DFT results

The reaction Cu* + Cl* + HI(g) → CuI* + HCl(g) at a top Cu atom (originally bonded to 3 Cl) on CuCl (110) (1.60 nm² cell) was studied in rev-vdW-DF2//r2SCAN+rVV10 (remark: not checked against measurements; the whole slab distorted, so it may not be the real surface), where its reaction energy of ligand uptake equals -0.54 eV.
the first transition state in the aqueous cleavage of the Si-N bond of Si(OPO(OH)2)(OH)2-NHSiH3 (a cluster model of nitride in phosphoric acid) by two HF (3 further explicit waters, etchant at 1 mol/L, its parts already together, associative path; at this point: Si-F forms) was studied in B3LYP-D4/C-PCM, where its d(Si–N) for the bond to the leaving group equals 1.703 angstrom, its modulus of the imaginary frequency ωi equals 140 cm-1, its length of the forming Si–F bond equals 2.118 angstrom and its ∠(forming bond, bond to LG) equals 84 degrees.
Pd substituting for Ti at the unstable stacking fault for 1/2[1-10] slip on (110) in titanium nitride (Fm-3m) was studied in PBEsol on r2SCAN geometries (remark: not checked against measurements; the defect leaves one of the sites that were tried; a lower structure may be missing), where its segregation energy on the site near the fault that is lowest in r2SCAN but not in this method, negative if bound equals -1.602 eV.
The etch step (*N)2SiF2 + HCl(g) → (*N)SiClF2 + *NH (HCl breaking the Si-N back bond; once the site has reacted with 1 HF; the site also has a dative bond to *NH2) on (0001) surface of β-Si3N4 terminated by F (6.0 nm⁻²) and NH (6.0 nm⁻²) (1.50 nm² cell) was studied in r2SCAN+rVV10 (remark: other bonds change too), where its r(Si–Cl) (newly formed bond, product) equals 2.04 angstrom and its r(N–H) (newly formed bond, product) equals 1.02 angstrom.